Calculated properties

Compound & Symmetry & Theory & Lowest optical phonon at the zone centre (negative if imaginary) [cm⁻¹] \\
\hline
PbCdTeSe & P4/mmm & PET-OMat-S (machine-learned potential) & -73.30 \\
Hf4Se3S & C2 & PET-OMat-S (machine-learned potential) & 93.81 \\